DFT results

compound, space group, functional, net magnetization [Bohr magnetons per atom]
Co2V2O7, P21/c, r²SCAN+U, 0.0
orthorhombic NaCrAsO, Pmma, r2SCAN, 0.5
rhombohedral Sr3PuO6, R-3, r²SCAN+U, 0.2
FePd12Bi3, P4/mmm, r2SCAN, 0.3